Computed values

PBEsol on HSE06 geometries run on hexagonal boron nitride, Be_B-B_N, measured cell parameters, net charge 0, electron spin 1/2, defect symmetry close to Cs finished: total boron spin population = 0.70 electrons, total beryllium spin population = 0.08 electrons, total nitrogen spin population = 0.22 electrons